Simulation summary

Task: estimate the r2SCAN result for V3Cu (space group Cmmm).
Answer: phonon energy below which half of the resistivity at 77 K lies 21 meV

Task: estimate the PBEsol with spin–orbit coupling result for LuAgSn (space group P-62m).
Answer: phonon energy below which half of the resistivity at 77 K lies 9.4 meV

Task: estimate the r2SCAN result for Ca6RhAg2 (space group P-62m).
Answer: phonon energy below which half of the resistivity at 77 K lies 7.9 meV

Q: What does r2SCAN give for 1T-Nb2CS2?
A: The phonon energy below which half of the resistivity at 77 K lies is 14 meV.

Task: estimate the PBEsol with spin–orbit coupling result for Pd5TlP (space group P4/mmm).
Answer: phonon energy below which half of the resistivity at 77 K lies 10 meV

Q: What does r2SCAN give for ordered Hf0.2Zr0.8C (space group I4/mmm)?
A: The phonon energy below which half of the resistivity at 77 K lies is 19 meV.

Task: estimate the r2SCAN result for Ir3Ge7-type trimolybdenum heptaantimonide.
Answer: phonon energy below which half of the resistivity at 77 K lies 10 meV

Task: estimate the PBEsol result for ZrTi4N6 (space group Cmcm).
Answer: phonon energy below which half of the resistivity at 77 K lies 18 meV

Task: estimate the r2SCAN result for YCoC2 (space group Amm2).
Answer: phonon energy below which half of the resistivity at 77 K lies 21 meV

Q: What does r2SCAN give for Sc3MgRu2 (space group P4/mmm)?
A: The phonon energy below which half of the resistivity at 77 K lies is 16 meV.

Q: What does r2SCAN give for Y3Mg3PdCuZn (space group P-6)?
A: The phonon energy below which half of the resistivity at 77 K lies is 11 meV.

Q: What does r2SCAN give for SmCuIn (space group P-62m)?
A: The phonon energy below which half of the resistivity at 77 K lies is 9.7 meV.